Calculated properties

With r²SCAN, we obtain for C on Si's site with added F near the interface of nitrided SiO2 on the polar faces of 4H-SiC (3.2 Å into the 4H-SiC from interface 1, the Si face, (0001), of 4H-SiC against nitrided SiO2) (remark: one site in one model; the same calculation in HSE06 missed its lab check) a (0/-1) charge transition level above the VBM of 4H-SiC of 2.06 eV. Calculations on In2O3 (Ia-3) with I on 1.04% of the O sites (4.8×10²⁰ cm⁻³) (periodic array of neutral dopants, at the undoped r2SCAN lattice, no spin-orbit coupling) with LAK on r²SCAN geometries (remark: not checked against measurements) yield an energy shift of the top of the valence band on doping, with the cores of the host atoms lined up of -0.017 eV, a Bloch spectral weight of the VB edge of 94 %, an I contribution to the valence band maximum of 1.9 %, an energy shift of the bottom of the conduction band on doping, with the cores of the host atoms lined up of 0.018 eV, a CBM spectral weight of 98 % and an I character of the CBM of 0.7 %. With r²SCAN molecular dynamics, we obtain for the recoil ejection of HCl from the surface of OH-terminated a-SiO$_2$, reconstructed, then dosed with HCl at 0.7 nm⁻² (HCl given 0.5007 eV along the outward surface normal as one unit, without covalent bonds to the substrate, Cl 0.22 Å beneath the top atom, 1.45 nm² cell, T = 0 K, one MD run) (remark: a learned potential made the glass) a magnetisation integrated within the HCl group's atomic spheres at t = 31.3 fs of 0.00 μB, a magnetisation integrated within the HCl group's atomic spheres at t = 64.3 fs of 0.00 μB, a magnetisation integrated within the HCl group's atomic spheres at t = 100.3 fs of 0.00 μB, a magnetisation integrated within the HCl group's atomic spheres at t = 142.3 fs of 0.00 μB and a magnetisation integrated within the HCl group's atomic spheres at t = 191.8 fs of 0.00 μB. With PBEsol ΔSCF on r²SCAN geometries, we obtain for a F interstitial complexed with Y incorporated on the Ca sublattice ($\mathrm{F_{i}}$–$\mathrm{Y_{Ca}}$) in cubic Ca1 F2 in Fm$\bar{3}$m (charge 0, atom: F with 1 Y at 2.37 Å, 8 F at 2.41 to 2.57 Å and 5 Ca at 2.64 to 2.82 Å, part of the defect) (remark: such values missed their lab check, which had only other elements) a ΔBE(F 1s) vs. defect-free bulk of -1.31 eV. Calculations on a Ti atom (in I3Ti; bonded to 3 I, and to 4 W of the surface) of reacted TiI4 (split into I3Ti (on W) and I (on W)) on bare W(110) (coverage 0.88 per nm²) with r²SCAN on r²SCAN+rVV10 geometries (remark: other products may be lower) yield a Bader atomic charge q(Ti) in the electronic ground state of 1.17 e, a Q$_{Bader}$ of Ti (final state, incl. core-hole charge) of 0.80 e and a Bader electron gain ΔN of the adsorbate in response to core ionization (overestimates the transferred charge) of 1.29. With PBEsol ΔSCF on r²SCAN+rVV10 geometries, we obtain for a C atom (in C2H5; bonded to 3 H and C) of reacted AlEt3 (split into C4H10Al (on O) and C2H5 (on Zn)) on hydroxylated wurtzite ZnO(0001) surface with 5.6 OH per nm² in bridge sites (areal coverage of 0.92 per square nanometer) (remark: its lab check passed, but had no case like this; the slab has an unscreened polarization field; the slab's own field lowers the top's lines by roughly 0.2 eV against the substrate's; other products may be lower) a C 1s core-level binding energy (CLBE, from the surface's pre-adsorption vacuum level, aligned to one measured peak) of 287.66 eV. With r²SCAN + Landauer transport, we obtain for Ru substituting for Ni at the Σ3 (111)[1$\bar{1}$0] symmetric tilt grain boundary in CsCl-type NiAl (number of solute atoms per unit GB area = 7.04 nm⁻²) (remark: this method missed its lab check on pure metals' clean boundaries; may not be converged) a change in specific resistance relative to the clean grain boundary of 0.404 fΩ m², a specific resistance (resistance × area) of 1.10 fΩ m², an average reflection probability R of 54.4 % and a G/A (Landauer) of 0.4931 ×10¹⁵ S/m². Calculations on the reaction HF(g) → F(surface) + 1/2 H2(g) on initially clean Pd(111) after adsorption of 3.8 F atoms per nm² (cell area 0.79 nm²) with RPBE//r²SCAN+rVV10 (remark: r2SCAN+rVV10 missed its lab check; its electronic state is in doubt; r2SCAN+rVV10's magnetism here may be an artefact) yield an average ΔE of reaction over the coverage range from zero to the present coverage of 0.92 eV.